With RPBE on r2SCAN geometries, we obtain for vacancy-mediated W diffusion in TaC (space group Fm-3m) (replacing tantalum, with a tantalum-site vacancy as its partner) (remark: not checked against measurements; activation energies built on it missed their lab check) a 3D migration barrier of 4.87 eV and an energy of the highest solute–vacancy exchange transition state above the lowest-energy solute–vacancy pair of 4.61 eV.
Calculations on a Cl atom (bonded to Si, and to Ni of the surface; one of 2 alike) of intact adsorbed SiCl4 on clean NiSi(010) slab (Miller indices referred to the Pnma cell with b shortest) (0.89 nm⁻² coverage) with r2SCAN on r2SCAN+rVV10 geometries (remark: the thin slab distorts; the surface is metastable, as it has a lower form; at best metastable, as a reacted form is lower) yield a net Bader charge of the chlorine atom in the ground state of -0.65 e, a Bader charge of Cl with the core hole (hole charge included) of -0.06 e and a change in adsorbate Bader electron population from the ground state to the core-hole state (overestimates electron transfer) of 0.55.
With PBEsol, we obtain for a single copper adatom on one pseudomorphic layer of Cu on Rh(111) (remark: not checked against measurements; the added element's arrangement is assumed) a hopping diffusion barrier E_hop along the lowest-barrier direction of 0.086 eV.
Calculations on O_i point defect near the interface of a-HfO2 on a-InGaZn4O7 (inside the amorphous HfO2 film, 4.3 Å off interface 1, +2 state bonded to 2 hafnium and 1 oxygen, -2 state bonded to 3 hafnium) with HSE06 (remark: one site in one model; shallow levels aren't counted) yield a stable charge state at the VBM of amorphous InGaZn4O7 of 2 e and a thermodynamically stable charge state for EF at the a-InGaZn4O7 CBM of -2 e.